{"formula": "gold dialuminide (AuAl2)", "sg": "Fm-3m", "case": "vacancy-mediated vanadium diffusion, on Al's site, paired with a vacancy of Al, rich limits set by the pure elements or spontaneous vacancies, ignoring other compounds", "xc": "PBEsol on r2SCAN geometries", "remark": "the same calculation in r2SCAN missed its lab check; diffusion in real samples may be far faster", "activation energy of diffusion with equilibrium vacancies, Au-rich [eV]": 2.18, "activation energy of diffusion with equilibrium vacancies, Al-rich [eV]": 2.86}
{"formula": "HfB2", "sg": "P6/mmm", "case": "Si migration by the vacancy mechanism, on Hf's site, paired with a vacancy of Hf, rich limits set by the pure elements or spontaneous vacancies, ignoring other compounds", "xc": "optB86b-vdW on r2SCAN geometries", "remark": "the same calculation in r2SCAN missed its lab check; may not be converged with the cell's size; diffusion in real samples may be far faster", "activation energy of diffusion with equilibrium vacancies, Hf-rich [eV]": 8.49, "activation energy of diffusion with equilibrium vacancies, B-rich [eV]": 5.36}
{"formula": "rhodium monosilicide (RhSi)", "sg": "Pnma", "case": "vacancy-mediated Au diffusion, on Rh's site, paired with a vacancy of Rh, axes b < a < c, rich limits set by the pure elements or spontaneous vacancies, ignoring other compounds", "xc": "PBEsol on r2SCAN geometries", "remark": "the same calculation in r2SCAN missed its lab check; an upper bound; diffusion in real samples may be far faster", "activation energy of diffusion with equilibrium vacancies, Rh-rich [eV]": 5.61, "activation energy of diffusion with equilibrium vacancies, Si-rich [eV]": 3.84}
{"formula": "titanium(III) nitride (TiN)", "sg": "Fm-3m", "case": "vacancy-mediated Ga diffusion, on N's site, paired with a vacancy of N, rich limits set by the pure elements or spontaneous vacancies, ignoring other compounds", "xc": "PBEsol on r2SCAN geometries", "remark": "the same calculation in r2SCAN missed its lab check; diffusion in real samples may be far faster", "activation energy of diffusion with equilibrium vacancies, Ti-rich [eV]": 2.77, "activation energy of diffusion with equilibrium vacancies, N-rich [eV]": 5.31}
{"formula": "niobium subnitride (Nb2N)", "sg": "P-31m", "case": "vacancy-mediated Ge diffusion, on Nb's site, paired with a vacancy of Nb, rich limits set by the pure elements or spontaneous vacancies, ignoring other compounds", "xc": "PBEsol on r2SCAN geometries", "remark": "the same calculation in r2SCAN missed its lab check; diffusion in real samples may be far faster", "activation energy of diffusion with equilibrium vacancies, Nb-rich [eV]": 5.71, "activation energy of diffusion with equilibrium vacancies, N-rich [eV]": 4.10}
{"formula": "trimolybdenum silicide (Mo3Si)", "sg": "Pm-3n", "case": "vacancy-mediated Sn diffusion, on Mo's site, paired with a vacancy of Mo, rich limits set by the pure elements or spontaneous vacancies, ignoring other compounds", "xc": "r²SCAN", "remark": "this method missed its lab check; an upper bound; diffusion in real samples may be far faster", "activation energy of diffusion with equilibrium vacancies, Mo-rich [eV]": 4.14, "activation energy of diffusion with equilibrium vacancies, Si-rich [eV]": 3.70}
{"formula": "nickel monoaluminide (NiAl)", "sg": "Pm-3m", "case": "vacancy-mediated Sb diffusion, on Al's site, paired with a vacancy of Al, rich limits set by the pure elements or spontaneous vacancies, ignoring other compounds", "xc": "PBEsol on r2SCAN geometries", "remark": "the same calculation in r2SCAN missed its lab check; an upper bound; diffusion in real samples may be far faster", "activation energy of diffusion with equilibrium vacancies, Ni-rich [eV]": 2.49, "activation energy of diffusion with equilibrium vacancies, Al-rich [eV]": 3.61}
{"formula": "hafnium(III) nitride (HfN)", "sg": "Fm-3m", "case": "vacancy-mediated Mg diffusion, on Hf's site, paired with a vacancy of Hf, rich limits set by the pure elements or spontaneous vacancies, ignoring other compounds", "xc": "RPBE on r2SCAN geometries", "remark": "the same calculation in r2SCAN missed its lab check; diffusion in real samples may be far faster", "activation energy of diffusion with equilibrium vacancies, Hf-rich [eV]": 4.85, "activation energy of diffusion with equilibrium vacancies, N-rich [eV]": 4.09}
{"formula": "gold (Au)", "sg": "Fm-3m", "case": "vacancy-mediated Fe diffusion, on Au's site, paired with a vacancy of Au", "xc": "PBEsol on r2SCAN geometries", "remark": "the same calculation in r2SCAN missed its lab check on differences between solutes", "Q with thermal equilibrium vacancies [eV]": 1.60, "diffusion activation energy at constant vacancy concentration [eV]": 0.95}
{"formula": "Ti2AlC", "sg": "P63/mmc", "case": "Be migration by the vacancy mechanism, on Al's site, paired with a vacancy of Al", "xc": "r²SCAN", "remark": "this method missed its lab check; diffusion in real samples may be far faster", "E_a for diffusion, equilibrium c_v, vs. bulk Al [eV]": 3.88}
{"formula": "RuSi", "sg": "Pm-3m", "case": "Ir migration by the vacancy mechanism, on Ru's site, paired with a vacancy of Ru, rich limits set by the pure elements or spontaneous vacancies, ignoring other compounds", "xc": "optB86b-vdW on r2SCAN geometries", "remark": "the same calculation in r2SCAN missed its lab check; an upper bound; diffusion in real samples may be far faster", "activation energy of diffusion with equilibrium vacancies, Ru-rich [eV]": 4.96, "activation energy of diffusion with equilibrium vacancies, Si-rich [eV]": 4.36}
{"formula": "Ti2AlN", "sg": "P63/mmc", "case": "Cr migration by the vacancy mechanism, on Al's site, paired with a vacancy of Al", "xc": "r²SCAN", "remark": "this method missed its lab check; diffusion in real samples may be far faster", "E_a for diffusion, equilibrium c_v, vs. bulk Al [eV]": 4.13}
{"formula": "dinickel silicide (Ni2Si)", "sg": "Pnma", "case": "vacancy-mediated Pd diffusion, on Ni's site, paired with a vacancy of Ni, axes b < a < c, rich limits set by the pure elements or spontaneous vacancies, ignoring other compounds", "xc": "optB86b-vdW on r2SCAN geometries", "remark": "the same calculation in r2SCAN missed its lab check; diffusion in real samples may be far faster", "activation energy of diffusion with equilibrium vacancies, Ni-rich [eV]": 2.38, "activation energy of diffusion with equilibrium vacancies, Si-rich [eV]": 1.58}
{"formula": "TiC", "sg": "Fm-3m", "case": "Fe migration by the vacancy mechanism, on Ti's site, paired with a vacancy of Ti, rich limits set by the pure elements or spontaneous vacancies, ignoring other compounds", "xc": "PBEsol on r2SCAN geometries", "remark": "the same calculation in r2SCAN missed its lab check; an upper bound; a lower path may be missing; diffusion in real samples may be far faster", "activation energy of diffusion with equilibrium vacancies, Ti-rich [eV]": 10.24, "activation energy of diffusion with equilibrium vacancies, C-rich [eV]": 9.57}
{"formula": "tungsten monocarbide (WC)", "sg": "P-6m2", "case": "vacancy-mediated Zr diffusion, on W's site, paired with a vacancy of W, rich limits set by the pure elements or spontaneous vacancies, ignoring other compounds", "xc": "PBEsol on r2SCAN geometries", "remark": "the same calculation in r2SCAN missed its lab check; may not be converged with the cell's size; diffusion in real samples may be far faster", "activation energy of diffusion with equilibrium vacancies, W-rich [eV]": 10.10, "activation energy of diffusion with equilibrium vacancies, C-rich [eV]": 9.60}
{"formula": "ZrC", "sg": "Fm-3m", "case": "Ag migration by the vacancy mechanism, on C's site, paired with a vacancy of C, rich limits set by the pure elements or spontaneous vacancies, ignoring other compounds", "xc": "r²SCAN", "remark": "this method missed its lab check; diffusion in real samples may be far faster", "activation energy of diffusion with equilibrium vacancies, Zr-rich [eV]": 3.29, "activation energy of diffusion with equilibrium vacancies, C-rich [eV]": 4.43}